First-principles data

formula; system; functional; remark; ionization energy of occupied level 13, counted from the highest, degenerate levels grouped [eV]; ionization energy of occupied level 14, counted from the highest, degenerate levels grouped [eV]; ionization energy of occupied level 15, counted from the highest, degenerate levels grouped [eV]; ionization energy of occupied level 16, counted from the highest, degenerate levels grouped [eV]; ionization energy of occupied level 17, counted from the highest, degenerate levels grouped [eV]; ionization energy of occupied level 18, counted from the highest, degenerate levels grouped [eV]
gaseous Ru(vtms)(CO)3; name: tricarbonyl(vinyltrimethylsilane)ruthenium; G0W0@ωB97X-D3(BJ)//ωB97X-D3(BJ); not checked against measurements; 15.1; 15.4; 15.7; 16.0; 16.5; 18.8
gaseous Mo(EtCp)(NO); name: (ethylcyclopentadienyl)(nitrosyl)molybdenum; G0W0@ωB97X-D3(BJ)//ωB97X-D3(BJ); "not checked against measurements; a ground state's spin is unsure"; 13.8; 14.1; 14.2; 14.3; 14.4; 14.5
gaseous CoCp(CO)(thf); name: carbonyl(cyclopentadienyl)(tetrahydrofuran)cobalt; G0W0@ωB97X-D3(BJ)//ωB97X-D3(BJ); "not checked against measurements; a ground state's spin is unsure"; 10.7; 12.5; 12.6; 12.7; 13.0; 13.1
gaseous Co(CO)(NO)(PF3); name: carbonyl(nitrosyl)(trifluorophosphine)cobalt; G0W0@ωB97X-D3(BJ)//ωB97X-D3(BJ); "not checked against measurements; spin-contaminated"; 16.2; 16.2; 16.5; 16.5; 16.6; 17.2